DFT results

Compound	System	Functional	Remark	Isotropic component of the ⁹¹Zr hyperfine tensor [MHz]
monoclinic ZrO₂	Se replacing O, charge +3, spin 1/2, on the O site with 3 Zr at a mean 2.09 Å, about C1 symmetry, nucleus: Zr with 6 O at 2.03 to 2.33 Å and 1 Se at 2.98 Å, 2.98 Å from the atom with the most spin	r²SCAN on HSE06 geometries	this charge is never the stable one; the isotropic part is numerically unsure by about 3 MHz; the isotropic part lacks core polarization; in a test radical the isotropic part was over 25% off the all-electron value	-8.28